First-principles data

Ir(111), with a quarter layer of O in fcc hollows (2×2), surface O atom (bonded to H and Ir, and to Si of the adsorbate; 1.0 Å above the adsorbate-free surface's top heavy atom) beside reacted SiHMe3 (split into C3H9Si (on O) and H (on O)), coverage 0.98 per nm² | r²SCAN+rVV10 (remark: other products may be lower) | bonded O–H distance: 0.97 angstrom | bonded O–Ir distance: 2.24 angstrom | surface–adsorbate O–Si bond length: 1.71 angstrom
sapphire (Al<sub>2</sub>O<sub>3</sub>), Fe interstitial, charge +1, spin 3/2, about Ci symmetry, nucleus: Al with 6 O at 1.83 to 2.03 Å, 2.82 Å from the atom with the most spin, mean of 2 alike | HSE06 | ²⁷Al C<sub>Q</sub>: 1.93 MHz | electric field gradient asymmetry parameter: 0.88 | atomic spin population (Voronoi partitioning): -0.001 electrons | PAW-sphere p spin population of the atom: -0.001 electrons
C<sub>6</sub>H<sub>6</sub>(ads) on Mo(110) | r²SCAN+rVV10//rev-vdW-DF2 (remark: the same calculation in rev-vdW-DF2 missed its lab check) | ΔE<sub>ads</sub> (negative for stable adsorption): -2.80 eV | reaction energy of formation from gaseous CH<sub>4</sub> and gaseous H<sub>2</sub>: 4.47 eV
ScAl<sub>3</sub> [Pm-3m, no. 221], Fe_Al at the (111) SISF, one half-crystal displaced by 1/3[-1-12] relative to the other | r²SCAN | d<sub>min</sub>(Fe–X) at the site nearest the fault plane, X = any neighboring atom: 2.724 angstrom | Q<sub>Bader</sub>(Fe), far from the fault: -0.71 e | distance between Fe and its closest neighboring atom, far from the fault: 2.798 angstrom | relaxation volume Ω<sub>rel</sub> in the bulk-like region distant from the fault: -3.0 Å³
HfSi [Pnma, no. 62], complex of one Si atom on an Hf site and one Hf vacancy | GGA-PBEsol (remark: not checked against measurements) | E<sub>bind</sub> (Hf vacancy and Si on Hf's site, energy cost of separating the pair): 0.04 eV
As<sub>2</sub>Se<sub>3</sub> [C2/m, no. 12], Ta interstitial | HSE06 (remark: a lower state may be missing; the guest may have taken a host atom's site; a further charge may be stable; this method missed its lab check) | highest thermodynamically stable charge state: 3 e
three-coordinated Si dangling-bond site (all three neighbours O) near the interface of SiO<sub>2</sub> on a Si(110) substrate, interface model 2, 3.5 Å into the amorphous SiO2 from interface 1, total charge 0, reaction: Si• + H2 → Si-H + H | LC-ωPBE (remark: one path at one site in one model; the same calculation in HSE06 missed its lab check) | forward reaction barrier: 0.70 eV | E<sub>a</sub>,rev: 0.36 eV | energy of the final state relative to the initial state: 0.34 eV
OH-terminated β-Ga<sub>2</sub>O<sub>3</sub>(010) with 5.8 terminal and 5.8 bridging hydroxyls per nm², surface Ga atom (bonded to 5 O, and to O of the adsorbate; 1.8 Å below the adsorbate-free surface's top heavy atom) beside the adsorbed product of the step O-H* + MoO2Cl2 → O-MoO2Cl* + HCl, adsorbed at a surface density of 0.73 × 10¹⁴ per cm² | PBEsol ΔSCF on r²SCAN+rVV10 geometries (remark: its lab check passed, but had no case like this; its calibration, in a metal, may not carry over; the product may have lower forms) | Ga 2p3/2 core-electron binding energy (CEBE) from the adsorbate-free substrate's vacuum level on a scale anchored to one measured line: 1122.25 eV
surface reaction Al(CH<sub>3</sub>)Cl_ads → AlCl_ads + CH<sub>3</sub>_ads over Ni(111) | optB88-vdW//rev-vdW-DF2 (remark: this method puts whole depositions too far uphill) | reaction energy at infinite separation of the adsorbed species: -0.05 eV
amorphous In-Ga-Zn oxide (In:Ga:Zn = 4:1:1), H atom (of a hydroxyl; nearest O at 0.984 and 1.81 Å; its O has In at 2.12 Å (which has 5 O), In at 2.21 Å (6 O), Zn at 2.36 Å (5 O)) at interstitial H (charge +1; as a hydroxyl; nearest metals Ga at 2.5 Å, In at 2.5 Å, In at 2.5 Å, Zn at 2.7 Å and In at 3.3 Å) | r²SCAN (remark: such values missed their lab check, which had only other elements; a learned potential made the glass) | ²H C_Q: 0.238 MHz | quadrupolar asymmetry parameter η<sub>Q</sub>: 0.06
bare Ta(110) versus amorphous SiO2 with 4.1 OH per nm², initial uptake of MoCl5 with no inhibitor, precursor at 10 Pa | transition-state theory on rev-vdW-DF2//r²SCAN+rVV10 (no better than guessing on published processes) (remark: this method missed its lab check on sticking probabilities; first steps on ideal surfaces, not a film's selectivity; one patch of a glass that a learned potential made; the slab has a lower form; this approach missed its lab check on selectivity; uptake on SiO2 may be too low; uptake on Ta(110) may be too high) | log10 of the uptake selectivity for Ta(110) over SiO<sub>2</sub> (ratio of rates) at 250 °C: 2.0 | log10 of the uptake selectivity for Ta(110) over SiO<sub>2</sub> (ratio of rates) at 400 °C: 2.5 | log10 of the uptake selectivity for Ta(110) over SiO<sub>2</sub> (ratio of rates) at 550 °C: 2.8
F adatom on Rh(111) precovered with 13.9 F atoms per nm², lateral cell area: 1.01 nm² | rev-vdW-DF2 (remark: this method missed its lab check on clean surfaces) | ΔE<sub>ads</sub> (negative for stable adsorption): -1.95 eV | E<sub>ads</sub> − E<sub>ads</sub>(clean surface), positive if weaker: 1.82 eV
monoclinic ZrO<sub>2</sub> [P2<sub>1</sub>/c, no. 14], substitutional Hg impurity at the Zr site, total magnetic moment 0 μB for q = 0 and 1 μB for q = -1, metastable configuration at q = -1 | DD-r²SCAN (remark: one charge is never the lowest (negative U); one vibration describes it poorly; from an extrapolated curve; such barriers missed their lab check, and real ones can be far lower) | classical barrier for electron capture at charge state 0 (configuration-coordinate diagram): 0.05 eV
MoSi<sub>2</sub> [I4/mmm, no. 139], vacancy-mediated migration of Pt, Mo sublattice, paired with V_Mo, rich limits at the elemental references or the onset of spontaneous vacancy formation, other compounds not considered | optB86b-vdW on r²SCAN geometries (remark: the same calculation in r2SCAN missed its lab check; may not be converged with the cell's size; an upper bound; diffusion in real samples may be far faster) | activation energy for diffusion including vacancy formation in the molybdenum-rich limit: 9.20 eV | activation energy for diffusion including vacancy formation in the silicon-rich limit: 7.82 eV
bare Cu(100), (dimethylamino)trimethylsilane adsorbed, 1.01 nm² cell | transition-state theory on rev-vdW-DF2//r²SCAN+rVV10 (remark: this method missed its lab check on desorption) | Arrhenius E<sub>a</sub> for molecular desorption at 250 °C: 0.70 eV | lg(k<sub>des</sub>/s⁻¹), molecular desorption, T = 150 °C: 9.6 | lg(k<sub>des</sub>/s⁻¹), molecular desorption, T = 250 °C: 11.2 | lg(k<sub>des</sub>/s⁻¹), molecular desorption, T = 350 °C: 12.2 | lg(k<sub>des</sub>/s⁻¹), molecular desorption, T = 450 °C: 13.0
a-InGaZnO<sub>4</sub> (low density, 5.24 g/cc), Zn atom (bonded to 4 O and 1 H; to 4 O without the defect; 2.01 Å from the defect) at interstitial H (charge -1; as H on metal; nearest metals In at 1.8 Å, Zn at 2.0 Å, Zn at 2.4 Å, Zn at 2.5 Å and In at 3.2 Å) | LAK on r²SCAN geometries (remark: such values missed their lab check; a learned potential made the glass; usually not the lowest form at this charge) | ⁶⁷Zn NMR quadrupolar coupling parameter C_Q: -27.9 MHz
parallel-aligned MoS<sub>2</sub> bilayer with the top layer shifted halfway from AbA BcB to AbA CaC stacking, anion sites in capitals, lowest plane first, at a biaxial strain of -2% | rev-vdW-DF2 (remark: not checked against measurements; sensitive to the choice of valence shells) | stacking energy relative to AbA BcB: 14.89 meV per unit cell | d<sub>int</sub> (distance between the layers' facing atomic planes): 3.168 angstrom
otherwise H-saturated Si(001)(2×1), reaction AsH3(g) → AsH2* + H* (dissociative adsorption; AsH2 goes to the Si atom and H to the Ge atom) at the two atoms of one dimer (bare Si and bare Ge), lateral cell area of 2.36 nm² | r²SCAN+rVV10 (remark: not checked against measurements) | ΔE<sub>ads</sub> before reaction (negative if bound): -0.89 eV | energy of reaction, from isolated reactants to product: -2.25 eV
diamond cubic Si [Fd-3m], Gd on Si's site | DD-RSH-CAM (remark: this method missed its lab check) | highest thermodynamically stable charge state: 1 e | lowest stable net charge: -1 e
amorphous In-Ga-Zn oxide (In:Ga:Zn = 1:1:4), Zn atom (bonded to 4 O; 2.55 Å from the defect) at interstitial H (charge -1; as a hydroxyl; nearest metals Zn at 2.5 Å, In at 2.5 Å, Zn at 2.6 Å, Zn at 2.6 Å and In at 2.7 Å) | r²SCAN (remark: not checked against measurements; a learned potential made the glass; it may ionize in a larger cell; metals trap two of the electrons, and in HSE06 such forms are almost never as stable as charge +1; includes a lasting rearrangement of the glass; without the cell's charged background, about 0.2 eV higher per unit of positive charge; with the core hole its sign may differ) | initial-state contribution to the Zn 1s binding energy shift from the average over Zn atoms in the defect-free film: 0.27 eV | Zn 1s binding energy shift in the initial-state approximation, relative to the same atom without the defect: 0.01 eV
wurtzite AlN co-doped with Ca (12.5% of cation sites) and Zr (12.5% of cation sites), zero stress, single Al<sub>36</sub>Ca<sub>6</sub>Zr<sub>6</sub>N<sub>48</sub> SQS, homogeneous polarization switching via the nonpolar h-BN-like phase | LDA (remark: not checked against measurements) | polarization switching barrier: 125.6 meV per formula unit | reaction energy of polarization switching, E<sub>final</sub> − E<sub>initial</sub>, without dopant rearrangement: -10.1 meV per formula unit | ½ΔP on switching, c-axis component: 114.9 μC cm⁻²
wurtzite AlN co-doped with Zn (4.17% of cation sites) and Ta (2.08% of cation sites), σ = 0, single SQS configuration, Al<sub>45</sub>Zn<sub>2</sub>TaN<sub>48</sub> | r²SCAN+rVV10 | ECN of Al: 4.0 | d<sub>mean</sub>(Al), bond length: 1.889 angstrom | ECN of Zn: 4.0 | d<sub>mean</sub>(Zn), bond length: 2.022 angstrom | ECN of Ta: 4.0 | d<sub>mean</sub>(Ta), bond length: 1.939 angstrom
W [Im-3m, no. 229], bound vacancy–oxygen pair, oxygen with 5 W in its first coordination shell | r²SCAN+rVV10 on rescaled r²SCAN geometries (remark: not checked against measurements) | E<sub>b</sub> of interstitial O to the vacancy (no ZPE, E<sub>b</sub> > 0 for attraction): 3.41 eV | energy released when the vacancy captures an interstitial O atom (positive if exothermic, with r²SCAN zero-point correction): 3.45 eV
hydroxylated cubic bixbyite Y<sub>2</sub>O<sub>3</sub>(111) (3.1 bridging OH/nm²) | PBEsol ΔSCF on r²SCAN+rVV10 geometries (remark: its lab check passed, but had no case like this; its calibration, in a metal, may not carry over) | Y 3d5/2 core-level binding energy of an interior atom about 4 Å below the surface (relative to vacuum, calibrated against one experimental peak): 159.85 eV